Simulation summary

Crystal  Method  Remark  ΔE_v (Gd2O3 relative to MgSe2) [eV]  ΔE_c (Gd2O3 relative to MgSe2) [eV]
Gd2O3(110) [Ia-3] grown on MgSe2(110) [Pa-3]  r2SCAN+rVV10 with HSE06 band edges  4f levels left out  -1.98  0.75